Ga$_{3}$AlN$_{4}$ (space group #215)
functional: PBE
minimum optical phonon frequency ω$_{min}$ at the Γ point (imaginary modes negative): 185.9 cm⁻¹
mean electronic dielectric constant ε$_{∞}$: 5.603
direction-averaged n(0): 2.367
birefringence (n$_{e}$ − n$_{o}$): 0.000

CaZrO$_{3}$ (space group #156)
functional: rigid-ion Morse (force field)
minimum optical phonon frequency ω$_{min}$ at the Γ point (imaginary modes negative): 174.7 cm⁻¹

rhombohedral Sb, +1% biaxial strain in the (0001) plane
functional: PBEsol
minimum optical phonon frequency ω$_{min}$ at the Γ point (imaginary modes negative): 80.48 cm⁻¹

Ni9Al2Ge (space group P4/mmm)
functional: SevenNet-l3i5 (machine-learned potential)
minimum optical phonon frequency ω$_{min}$ at the Γ point (imaginary modes negative): 97.25 cm⁻¹

Ba2PbHfO6 (space group Fm-3m)
functional: r2SCAN
minimum optical phonon frequency ω$_{min}$ at the Γ point (imaginary modes negative): -67.11 cm⁻¹

SiGe (space group #160), +1% biaxial strain in the (0001) plane
functional: PET-MAD-S 1.6 (machine-learned potential)
minimum optical phonon frequency ω$_{min}$ at the Γ point (imaginary modes negative): 100.4 cm⁻¹

MoSSe (space group P-6m2), +1.5% biaxial strain in the (0001) plane, other dimensions held
functional: PBE+D3(BJ)
minimum optical phonon frequency ω$_{min}$ at the Γ point (imaginary modes negative): 31.61 cm⁻¹

AlCu (space group #187), +1.6% biaxial strain in the (0001) plane
functional: LDA
minimum optical phonon frequency ω$_{min}$ at the Γ point (imaginary modes negative): 184.6 cm⁻¹

Hf$_{3}$Ti$_{4}$N$_{7}$ (space group #166)
functional: PET-MAD-S 1.6 (machine-learned potential)
minimum optical phonon frequency ω$_{min}$ at the Γ point (imaginary modes negative): 74.25 cm⁻¹

CoNi$_{3}$Si$_{8}$ (space group #47), +2% biaxial strain in the (001) plane, other dimensions held
functional: PET-MAD-S 1.6 (machine-learned potential)
minimum optical phonon frequency ω$_{min}$ at the Γ point (imaginary modes negative): 131.1 cm⁻¹

Al2NP (space group R3m), -1% uniaxial strain along [1-100]
functional: PET-MAD-S 1.6 (machine-learned potential)
minimum optical phonon frequency ω$_{min}$ at the Γ point (imaginary modes negative): 167.6 cm⁻¹

CdI2-type MgBr$_{2}$, +0.5% biaxial strain in the (0001) plane
functional: LDA
remark: doubtful
minimum optical phonon frequency ω$_{min}$ at the Γ point (imaginary modes negative): 101.5 cm⁻¹

V2WC3 (space group I4/mmm)
functional: MACE-MPA-0 (machine-learned potential)
minimum optical phonon frequency ω$_{min}$ at the Γ point (imaginary modes negative): 106.1 cm⁻¹

La$_{2}$NiGeO$_{6}$ (space group #123)
functional: PET-OMat-S (machine-learned potential)
minimum optical phonon frequency ω$_{min}$ at the Γ point (imaginary modes negative): 37.38 cm⁻¹

In$_{3}$PSb$_{2}$ (space group #156)
functional: PBE
minimum optical phonon frequency ω$_{min}$ at the Γ point (imaginary modes negative): 31.43 cm⁻¹

HfTiO4 (space group I-4m2), +2.4% biaxial strain in the (001) plane
functional: MACE-MPA-0 (machine-learned potential)
minimum optical phonon frequency ω$_{min}$ at the Γ point (imaginary modes negative): -215.0 cm⁻¹

ThOs$_{2}$B$_{2}$ (space group #70), +1.5% biaxial strain in the (010) plane, other dimensions held
functional: SevenNet-l3i5 (machine-learned potential)
minimum optical phonon frequency ω$_{min}$ at the Γ point (imaginary modes negative): 44.33 cm⁻¹

Ca$_{3}$CTe (space group #221), -2.25% uniaxial strain along [001]
functional: PBEsol
minimum optical phonon frequency ω$_{min}$ at the Γ point (imaginary modes negative): 77.38 cm⁻¹

Cu2ScGaO4 (space group P-3m1)
functional: PBEsol
minimum optical phonon frequency ω$_{min}$ at the Γ point (imaginary modes negative): 42.96 cm⁻¹
mean electronic dielectric constant ε$_{∞}$: 6.064
direction-averaged n(0): 2.463

GeBi$_{2}$Te$_{4}$, 2D form, +1% biaxial strain in its plane
functional: PBEsol
minimum optical phonon frequency ω$_{min}$ at the Γ point (imaginary modes negative): 31.36 cm⁻¹

Al$_{4}$Ga$_{3}$Sb$_{5}$As$_{2}$ (space group #160)
functional: PET-OMat-S (machine-learned potential)
minimum optical phonon frequency ω$_{min}$ at the Γ point (imaginary modes negative): 28.28 cm⁻¹

Mg$_{3}$ZnO$_{4}$ (space group #123)
functional: PBE
minimum optical phonon frequency ω$_{min}$ at the Γ point (imaginary modes negative): 145.7 cm⁻¹
mean electronic dielectric constant ε$_{∞}$: 3.676

Na$_{3}$PaF$_{8}$ (space group #139), -1.2% uniaxial strain along [001]
functional: PBEsol
minimum optical phonon frequency ω$_{min}$ at the Γ point (imaginary modes negative): 51.76 cm⁻¹
mean electronic dielectric constant ε$_{∞}$: 2.278
direction-averaged n(0): 1.509
birefringence (n$_{e}$ − n$_{o}$): -0.013

Zn$_{2}$SSe (space group #115)
functional: PET-MAD-S 1.6 (machine-learned potential)
minimum optical phonon frequency ω$_{min}$ at the Γ point (imaginary modes negative): 84.36 cm⁻¹

TiS2 (space group P-3m1), +2.4% biaxial strain in the (0001) plane
functional: LDA
minimum optical phonon frequency ω$_{min}$ at the Γ point (imaginary modes negative): 167.7 cm⁻¹

CdHgSe$_{2}$ (space group #115), -4.5% biaxial strain in the (001) plane
functional: LDA
minimum optical phonon frequency ω$_{min}$ at the Γ point (imaginary modes negative): 16.90 cm⁻¹

NbWTaSi$_{6}$ (space group #107)
functional: PET-OMat-S (machine-learned potential)
minimum optical phonon frequency ω$_{min}$ at the Γ point (imaginary modes negative): 106.4 cm⁻¹

delta-NbH$_{2}$
functional: PBE
minimum optical phonon frequency ω$_{min}$ at the Γ point (imaginary modes negative): 1082 cm⁻¹

Li$_{2}$AgSn (space group #216)
functional: MACE-MPA-0 (machine-learned potential)
minimum optical phonon frequency ω$_{min}$ at the Γ point (imaginary modes negative): 117.5 cm⁻¹

Ge$_{5}$Si$_{9}$ (space group #8)
functional: Tersoff (force field)
minimum optical phonon frequency ω$_{min}$ at the Γ point (imaginary modes negative): 103.5 cm⁻¹

NaAlSi (space group #129), -0.5% biaxial strain in the (110) plane
functional: PBE
minimum optical phonon frequency ω$_{min}$ at the Γ point (imaginary modes negative): 101.0 cm⁻¹

TiSiC$_{2}$ (space group #160), +0.8% uniaxial strain along [0001]
functional: PBEsol
minimum optical phonon frequency ω$_{min}$ at the Γ point (imaginary modes negative): 163.1 cm⁻¹